Computed values

| Formula | Symmetry | Functional | Remark | Formation enthalpy [eV/atom] | lab value |
|---|---|---|---|---|---|
| PdCrO4 | Cmmm | DFT (PBEsol) | - | -1.23 | - |
| chalcopyrite AgGaS2 | I-42d | DFT-LDA | doubtful: it includes the strain energy of another functional's geometry | -0.56 | formation enthalpy -302.8 kJ/mol (298 K, EMF) |